crystal	space group	theory	result
La3CuGaSe7	P63, no. 173	r²SCAN+rVV10	formation energy from the elements -1.66 eV/atom
Na2CaPbBr6	R3, no. 146	r²SCAN+rVV10	me* 1.40 m₀
Y4PdTe2Se	P2/m, no. 10	r²SCAN+rVV10	B0 67 GPa
TiNbNi	Ima2, no. 46	DFT (r2SCAN)	average volume per atom 15.1 Å³ per atom
SrPd7Sb2P2	C2/m, no. 12	DFT (r2SCAN)	⟨V_Bader⟩(Sr) 19.2 Å^3; ⟨V_Bader⟩(Pd) 18.9 Å^3; ⟨V_Bader⟩(Sb) 20.4 Å^3; ⟨V_Bader⟩(P) 17.2 Å^3
Ca2Rh4AuSb3	P-4m2, no. 115	DFT (r2SCAN)	ε2^inter(3 eV) 9.2; ε2^inter(5 eV) 6.2
Ba2RhIrN2	Pmmm, no. 47	DFT (r2SCAN)	optical dielectric constant (real part, 633 nm) -0.31; imaginary part of the dielectric function at 633 nm 4.5
KAgBeBr4	P21/m, no. 11	r²SCAN+rVV10	theoretical band gap Eg 3.63 eV